{"compound": "C1 N4 Nb1 Zr4", "space_group": "R3m, No. 160", "system": "+3.6% biaxial strain in the (0001) plane", "method": "r2SCAN meta-GGA", "theoretical band gap [eV]": 0.00}